Calculations on SrInN (space group P4/nmm, tetragonal) with DFT-r2SCAN yield a K0 of 64 GPa.
With DFT-r2SCAN, we obtain for Nb4GaAlC2 (space group P-6m2) a reflectivity (450 nm) of 46 %, a reflectivity (550 nm) of 46 %, a reflectivity (633 nm) of 46 % and a reflectivity (650 nm) of 47 %.
With DFT-r2SCAN, we obtain for FeRh5Zn4 (space group P4/mmm, tetragonal) a number of 3d electrons per iron atom in filled states of 6.4, a centre of gravity of the occupied Fe 3d states with respect to the Fermi energy of -3.75 eV, a number of 4d electrons per rhodium atom in filled states of 8.6, a centre of gravity of the occupied Rh 4d states with respect to the Fermi energy of -2.15 eV, a number of 3d electrons per zinc atom in filled states of 10 and a centre of gravity of the occupied Zn 3d states with respect to the Fermi energy of -6.76 eV.
With DFT-r2SCAN, we obtain for La2AgAu4Al3 (space group P-4m2, tetragonal) an E_form of -0.7 eV atom⁻¹.
With DFT-HSE06, we obtain for Cs2YbBr4 (space group I4/mmm, tetragonal) a calculated minimum vertical gap between the valence and conduction bands of 2.86 eV, a calculated band-gap energy (incl. SOC) of 2.24 eV and a calculated smallest same-k valence-to-conduction gap with SOC of 2.24 eV.
Calculations on YIrGa3 (space group Pm-3m) with DFT-r2SCAN yield an average volume per atom of 17 Å³/atom.
With r²SCAN+rVV10, we obtain for Tl2PbPaBr8 (space group P2/m) a ΔE_hull of 79 meV/atom, an atomisation energy per atom of 3.45 eV atom⁻¹, a theoretical density of 5.38 g cm⁻³ and a heat of formation with spin-orbit effects included of -1.183 eV atom⁻¹.
Calculations on α-K2Hg3Sn2S8 with r²SCAN+rVV10 yield a principal component of the electric field gradient at the potassium site of -0.57 ×10²¹ V/m², an EFG asymmetry (K) of 0.74, a magnitude of CQ(K) of 0.828 MHz, a maximum potassium nuclear quadrupole resonance (NQR) frequency of 0.450 MHz, a principal component of the electric field gradient at the tin site of -5.86 ×10²¹ V/m² and an EFG asymmetry (Sn) of 0.88.
Calculations on Li3NpO4 (space group I4/mmm, tetragonal) with r²SCAN+U yield an average volume per atom of 10 Å³/atom.
With r²SCAN+rVV10 shifted to the HSE06 gap, we obtain for Sr3Sc2Bi4 (space group C2/m, monoclinic) a principal refractive index at 589 nm (axis inclined 53° to c) of 3.49, a refractive index along the b axis at 589 nm of 3.56 and an index of refraction at 19° to the a-axis for a wavelength of 589 nm of 4.06.
With r²SCAN+U shifted to the HSE06 gap, we obtain for MgFeSnO4 (space group Imma, orthorhombic) a calculated absorption onset relative to the band gap of 1.52 eV, a direct absorption onset at α = 10 μm⁻¹ of 4.64 eV, an α_direct at λ = 589 nm of 0.47 per μm and an ideal solar cell efficiency for a 0.5 μm thick absorber with direct absorption only of 9.4 %.
Calculations on Ca2MnIr3Ge4 (space group P-4m2, tetragonal) with DFT-r2SCAN yield a Ca 3d contribution to N(EF) in states per eV per Ca atom of 0.37, a Mn 3d contribution to N(EF) in states per eV per Mn atom of 0.68, an Ir 5d contribution to N(EF) in states per eV per Ir atom of 0.61, a Ge 4s contribution to N(EF) in states per eV per Ge atom of 0.037 and a Ge 4p contribution to N(EF) in states per eV per Ge atom of 0.42.